Simulation summary

At the rev-vdW-DF2 level, a single In_Si defect 1.9 Å beneath the Si-terminated NbSi2(10-12) surface (remark: this method missed its lab check on pure metals; not fully relaxed) shows a reaction energy of In-for-Si substitution by InH3 gas, with 3/2 H2(g) and solid Si as by-products of -0.03 eV and an energy of the impurity at this site relative to the same kind of site 4.1 Å deep (negative means more stable here) of 0.22 eV.
At the DFT (r2SCAN) level, wurtzite AlN with B on 4.17% of the cation sites ((0001) film at +1% biaxial strain, one quasi-random Al46B2N48 cell, single domain) (remark: not checked against measurements) shows a piezoelectric constant e33 of 1.63 C m⁻², a piezoelectric constant e31 of -0.49 C m⁻², a piezoelectric constant e15 of -0.18 C m⁻² and a piezoelectric stress constant e31,f of a clamped thin film of -0.97 C m⁻².
According to rev-vdW-DF2, cyclo[CCCH2CH2CHCHCH2CH](ads) + O(ads) → cyclo[CCCH2CH2CCHCH2CH](ads) + OH(ads) on Rh(211) (remark: this method missed its lab check) has an activation barrier with respect to the separately adsorbed reactants of 1.70 eV.
At the r²SCAN+rVV10 level, aluminum-doped tetragonal ZrO2 (space group P42/nmc) with Al on 6.25% of its cation sites and compensating vacancies on 1.56% of its O sites (clamped to the polar phase's (111) plane at -3% biaxial strain, in its own lowest orientation, one quasi-random Zr30Al2O63 cell) (remark: not checked against measurements; the tetragonal cell is distorted, and is tetragonal only on average) shows an orientationally averaged ε∞ of 4.92.
According to CCSD(T)//ωB97X-D3(BJ), O⁻ production by DEA to gas-phase W(O)H with WH as the neutral fragment (remark: not checked against measurements; some of this molecule's thresholds have a large triples correction) has a thermochemical reaction threshold ΔE(0 K) of 5.78 eV.
According to RPBE + Boltzmann transport with electron-phonon scattering, CsCl-type LuHg (remark: the same calculation in r2SCAN missed its lab check) has an intrinsic (phonon-limited) resistivity ρ at 295 K of 18.8 uOhm cm and an electron mean free path λ at 295 K, from the ρλ product and the phonon-limited resistivity of 6.51 nm.
According to DFT (r2SCAN), H at a substitutional site in cubic diamond (carbon) (charge +1, H relaxed off the site) has an on-site force constant of H along the softest direction of 6.4 eV/Å², a H self-force constant in the principal direction of intermediate stiffness of 6.4 eV/Å² and a largest eigenvalue of the on-site force-constant matrix of H of 40.1 eV/Å².
At the scalar-relativistic CCSD(T) level, an isolated neutral F–I atom pair (lowest electronic state found, classical scattering by the repulsive part of the potential, by centre-of-mass energy) (remark: not checked against measurements) shows a σm at 100 eV of 3.25 Å², a σm at 300 eV of 2.01 Å², a σm at 1000 eV of 0.981 Å² and a σm at 3000 eV of 0.455 Å².
At the ωB97M-V//ωB97X-D3(BJ) level, the gas-phase dissociation Se(NEtMe)(OH)⁻ → Se(OH)⁻ + NEtMe (remark: not checked against measurements) shows a 0 K dissociation energy of 0.70 eV.
At the r²SCAN-D4//ωB97X-D3(BJ) level, the ionizing collision of an electron with a free ReOCl molecule producing ReCl + O⁺ + 2e (remark: not checked against measurements; a ground state's spin is unsure) shows a thermochemical reaction threshold ΔE(0 K) of 20.81 eV.
At the ωB97M-V//ωB97X-D3(BJ) level, the reaction ZnCl(OCH2CF3)(g) + e⁻ → ZnCl(g) + OCH2CF3⁻(g) (remark: not checked against measurements) shows a thermochemical reaction threshold ΔE(0 K) of 1.26 eV.
According to transition-state theory on r²SCAN+rVV10, tetraisopropoxohafnium adsorbed on a full inhibitor layer of (dimethylamino)trimethylsilane (bound by SiMe3(NMe2) + H* → SiC3H9* + C2H7N; 2.8 per nm²) on a-SiO2 with an OH site density of 4.1 sites/nm² (1.45 nm² cell, gas at 10 Pa) (remark: not checked against measurements; one patch of a glass that a learned potential made; the slab has a lower form; with estimated vibrations) has a log10(equilibrium coverage) of the molecularly adsorbed species at 250 °C, as a fraction of sites and with reactions neglected of -8.9.